Simulation summary

Within r²SCAN, MgF2 [P42/mnm, tetragonal] (rutile-type, pulled along [001] with all other stress components at zero) (remark: not checked against measurements; approximate; only a few wavevectors were tested) is found to have an ideal strength (true stress, limited by phonon instability) of 21.2 GPa and a nominal tensile strain at the onset of instability of 18.9 %.
Within HSE06 ΔSCF on r2SCAN+rVV10 geometries, an O atom (in C4H13N2OTi; bonded to H and Ti; donating an H bond to O) of the adsorbed product of the step O-Ti(NMe2)3* + H2O → O-Ti(NMe2)2(OH)* + HNMe2 (earlier: Ti(NMe2)4 binds at O-H and loses NMe2 as HNMe2) on non-crystalline InGaZnO4 carrying 6.9 OH per nm² of surface (coverage = 0.86/nm2) (remark: not checked against measurements; one small patch, and a learned potential made the glass; the surface is metastable, as it has a lower form; the product may have lower forms) is found to have a shift in O 1s core ionisation energy relative to oxygen attached to 2 H in H2O gas of -4.44 eV.
An In atom (bonded to 5 O at 2.03 to 2.28 Å; 4.2 Å from the defect's centre; 3.1 Å into the amorphous In2O3 from the interface) at an O vacancy with added N (charge +5; 0.4 Å into the amorphous In2O3 from the interface) in a stack of amorphous HfO2 on an amorphous In2O3 substrate was studied in HSE (remark: one small model of the interface; includes a wider rearrangement of the stack; an unsure alignment; atoms move off their sites; the passivant doesn't stay bonded at the defect; a lower structure may be missing), where its indium partial atomic charge (IAO scheme, ground state) equals 1.22 e.
Within harmonic transition-state theory on RPBE//rev-vdW-DF2, SiHCl3(ads) → SiHCl2(ads) + Cl(ads) on Si-terminated C54-TiSi2(111), Cl-precovered at 10.3 nm⁻² (surface cell area 1.36 nm²) (remark: the surface itself rearranges; the layer rearranges into a lower form than its reference; the layer has a lower arrangement that the search missed; counts from the reactant's rearranged layer; the top may be too high, as its layer is in a higher form than the reactant's; may include a further rebuilding of the surface; the reactant is unbound in this method, so this means little) is found to have a log10 of the forward rate coefficient in s⁻¹ at 200 °C of -23.2, a log10 of the forward rate coefficient in s⁻¹ at 300 °C of -17.2 and a log10 of the forward rate coefficient in s⁻¹ at 400 °C of -12.9.
Within RPBE, ZnO [P63mc, hexagonal] (wurtzite-type, compressed along [0001] with transverse and shear stresses relaxed to zero) is found to have a σ_true (compression positive) at compressive strain ε = 11% of 8.46 GPa and a σ_true (compression positive) at compressive strain ε = 12% of 7.97 GPa.
NbAl3 [I4/mmm, tetragonal] (D022 structure, shear on the (010) plane in the [100] direction, remaining stresses relaxed to zero) was studied in r²SCAN, where its shear modulus G at small strain equals 149 GPa.
Within r2SCAN+rVV10 on rev-vdW-DF2 geometries, an ordered monolayer of C6H6O (R-OH → RO* + ½ H2, R = phenyl) on bare Pt(111) surface (molecular coverage 5 nm⁻², 2 per periodic cell) (remark: this kind of calculation missed its lab check; such changes were mostly too negative) is found to have a work function difference (coated minus uncoated) of -1.64 eV.
An In atom (neighbours O at 2.06, 2.11, 2.14, 2.26 and 2.38 Å; nearest metal In at 3.37 Å; 3.55 Å from the defect) at an O vacancy (charge +2; the missing O was bonded to 4 In; nearest metals In at 2.3 Å, In at 2.5 Å, In at 2.7 Å, In at 2.8 Å and Zn at 3.1 Å) in a-InZnO (In:Zn = 1:1) was studied in LAK on r2SCAN geometries (remark: such values missed their lab check, which had only other elements; a learned potential made the glass; includes a lasting rearrangement of the glass), where its ¹¹⁵In NMR quadrupolar coupling parameter C_Q equals 329 MHz and its quadrupolar asymmetry equals 0.75.
A substitutional Co impurity at the Mg site (Co_Mg) in MgO [Fm-3m, cubic] (charge -1, spin 1, about Oh symmetry, nucleus: Co with 6 O at 2.21 Å, part of the defect and with the most spin) was studied in PBEsol on HSE06 geometries (remark: not checked against measurements), where its ⁵⁹Co NQCC equals 0.00 MHz.
Within PBEsol on rescaled r2SCAN geometries, a free-standing 0.45 nm diameter [100] nanowire of ZrN [Fm-3m, cubic] (Zr3N3 per period, 6 atoms in total) (remark: this method missed its lab check on elements' work functions; run without spin, though it may be magnetic) is found to have a work function Φ of 2.70 eV.
Within RPBE on r2SCAN geometries, Ru migration by the vacancy mechanism in HfC [Fm-3m] (on C's site, paired with a vacancy of C, rich limits set by the pure elements or spontaneous vacancies, ignoring other compounds) (remark: the same calculation in r2SCAN missed its lab check; diffusion in real samples may be far faster) is found to have an activation energy of diffusion with equilibrium vacancies, Hf-rich of 1.96 eV and an activation energy of diffusion with equilibrium vacancies, C-rich of 3.08 eV.
Within r2SCAN+rVV10, the reaction O-SnMe(NMe2)2* + H2O → O-SnMe(NMe2)(OH)* + HNMe2 (co-reactant's ligand exchange; following O-H* + SnMe(NMe2)3 → O-SnMe(NMe2)2* + HNMe2; the grafted Sn is bonded to one O and one OH of the surface) on hydroxylated rutile SnO2(110) with 4.7 terminal OH and 4.7 bridging OH per nm² (1.29 nm² surface cell) (remark: this method missed its lab check on barriers; a barrierless path may exist; a lower path may exist; no saddle was found; sensitive to the slab's thickness) is found to have a forward reaction barrier from the adsorbed state of 0.27 eV.
A Cl atom (bonded to Hf of the surface) of reacted Cl2 (split into Cl (on Hf) and Cl (on O)) on clean monoclinic HfO2(001) surface (coverage = 0.95/nm2) was studied in HSE06 ΔSCF on r2SCAN+rVV10 geometries (remark: its lab check passed, but had no case like this; the surface is metastable, as it has a lower form; other products may be lower), where its Cl 2p3/2 binding energy (referenced to the vacuum level of the adsorbate-free surface, calibrated to one measured line) equals 204.08 eV.
Within HSE, interstitial Mn in monoclinic As2Se3 [P21/c] (remark: a lower state may be missing; less sure for a partly filled d or f shell; a charge may not be stable; this method missed its lab check) is found to have an acceptor ionization energy (0/-) of 1.68 eV, a (0/-) level's depth below the conduction band minimum of 0.35 eV, a (-/2-) level relative to the valence band maximum of 1.73 eV, a (-/2-) level's depth below the conduction band minimum of 0.31 eV, a (2-/3-) level relative to the valence band maximum of 1.97 eV and a (2-/3-) level's depth below the conduction band minimum of 0.06 eV.
Within r²SCAN, F in an interstitial position (F_i) in Ti2AlC [P63/mmc, hexagonal] (HF/H2 atmosphere at 1 bar per gas, in the absence of compound formation) (remark: not checked against measurements) is found to have a common logarithm of the equilibrium F-to-host atom ratio in solid solution at 800 °C of -2.4.
Within harmonic transition-state theory on RPBE//rev-vdW-DF2, the reaction RhCp(CO)2* → Rh(cyclo[CCHCHCHCH])(CO)2* + H* on Rh(100) (remark: an adsorbate's ring lies on the surface, and has nearly left its metal) is found to have a log10 of the forward rate coefficient in s⁻¹ at 200 °C of 10.3, a log10 of the forward rate coefficient in s⁻¹ at 300 °C of 10.8, a log10 of the forward rate coefficient in s⁻¹ at 400 °C of 11.2 and a lg(k_rev/s⁻¹) at 300 °C, site-normalised, unit coverages of 3.8.
O loss from WO2Cl2* to give WOCl2* and O* on the Si-terminated (112) facet of tetragonal-phase WSi2 already carrying 8.0 Cl adatoms per nm² (surface cell area 1.24 nm²) was studied in optB88-vdW//rev-vdW-DF2 (remark: the same calculation in rev-vdW-DF2 missed its lab check on clean surfaces' barriers; the surface itself rearranges; the layer rearranges into a higher form than its reference, and a lower one may exist; an adsorbed state may be short-lived; the layer has a lower arrangement that the search missed; may include a further rebuilding of the surface), where its intrinsic activation energy of the surface step, from the adsorbed reactant equals 0.76 eV.
Within binary-encounter-Bethe (BEB) theory on G0W0 levels//ωB97X-D3(BJ), gaseous CBr2 (name: dibromomethylene) (remark: not checked against measurements) is found to have a Maxwellian-averaged ionization rate coefficient at an electron temperature of 2 eV of 3.3e-16 m³/s, a Maxwellian-averaged ionization rate coefficient at an electron temperature of 3 eV of 2.7e-15 m³/s, a Maxwellian-averaged ionization rate coefficient at an electron temperature of 5 eV of 1.7e-14 m³/s and a Maxwellian-averaged ionization rate coefficient at an electron temperature of 10 eV of 8.1e-14 m³/s.
Within HSE06 on r2SCAN+rVV10 geometries, Mg/Nb co-substituted Pca2₁ Hf0.5Zr0.5O2 (Mg on 6.25% of cation sites, Nb on 12.5% of cation sites) (stress-free, one Hf13Zr13Nb4Mg2O64 SQS, homogeneous ferroelectric reversal, oxygen shifting across the cation planes via the Pbcm phase) (remark: not checked against measurements) is found to have a ΔEsw (switching barrier) of 172.1 meV per formula unit.
Within HISS, an O vacancy with added H and OH near the interface of SiO2 on Si(001) (model 3) (in the amorphous SiO2, 0.4 Å away from interface 1) (remark: one site in one model; one charge is only metastable; a lower structure may be missing; its depth differs with its charge; the same calculation in HSE06 missed its lab check) is found to have a +2/0 trap level above the silicon valence band edge of -0.44 eV.
Within rev-vdW-DF2 + harmonic transition-state theory, inward migration of F at the NiSi2(111) surface with Si termination (9.8 fluorine adatoms per square nanometer (5 per cell), all left on the surface but the most weakly bound, which moves from its best surface site to its best buried site no deeper than 2.58 Å) (remark: not checked against measurements; metastable, as a structure with another adatom moved lies lower; a lower minimum on the outer side makes the barrier from there higher; the saddle leads to a state with another adatom moved) is found to have a base-10 logarithm of the rate constant in s⁻¹ at 200 °C of -11.7, a base-10 logarithm of the rate constant in s⁻¹ at 300 °C of -7.5 and a base-10 logarithm of the rate constant in s⁻¹ at 400 °C of -4.6.
An In atom (neighbours O at 2.07, 2.09 and 2.12 Å; nearest metal Ga at 3.09 Å; 2.63 Å from the defect) with the most spin in its sphere at an O vacancy holding one H (charge 0; as H on metal; the missing O was bonded to 1 In and 2 Ga; nearest metals Ga at 1.8 Å, Ga at 2.0 Å, In at 2.5 Å, In at 2.6 Å and Ga at 3.5 Å) in In-Ga-Zn oxide (amorphous, 2:3:1 metal atomic ratio) was studied in HSE06 on r2SCAN geometries (remark: not checked against measurements; a learned potential made the glass; it may ionize in a larger cell; this method's Ga and In couplings were 30 to 70% too small in two measured radicals; the isotropic part lacks core polarization; this form is never the stable one in HSE06), where its isotropic hyperfine interaction with the indium-115 nucleus equals 5868 MHz, its ¹¹⁵In hyperfine coupling tensor principal component (smallest in magnitude) equals 5804 MHz, its intermediate-magnitude principal value of the ¹¹⁵In hyperfine tensor equals 5806 MHz and its largest-magnitude principal value of the ¹¹⁵In hyperfine tensor equals 5993 MHz.
Within r²SCAN, an O atom (bonded to 2 Ga; 3.72 Å from the defect) at an O vacancy with one H 4.0 Å away (charge +1; as H on metal; the missing O was bonded to 3 Ga; the metals nearest to the vacant site are Ga at 1.7 Å, Ga at 2.1 Å, Ga at 2.4 Å, Ga at 3.0 Å and Ga at 3.4 Å) in a-GaZnO (Ga:Zn = 5:1) (remark: not checked against measurements; a learned potential made the glass; includes a lasting rearrangement of the glass; without the cell's charged background, about 0.2 eV higher per unit of positive charge; with the core hole its sign may differ) is found to have an initial-state O 1s core-level binding energy shift relative to the O average in the defect-free film of -0.57 eV and a ΔEB(O 1s, initial state) with respect to the same site in the defect-free cell of 0.01 eV.
Within ωB97M-V/SMD//B3LYP-D4, aqueous-phase Si-N cleavage by HF + HCl in Si(NH2)(OH)2-NHSiH3 (SiN cluster model) (3 additional explicit water molecules, 1 M preassociated etchant, associative pathway) (remark: this method missed its lab check; in ωB97M-V/SMD it lies below a neighboring minimum, so is no barrier from that side) is found to have a G_rel of the 2nd TS (H transfer, 25 °C, reference: reactants at infinite separation) of -51.6 kJ/mol.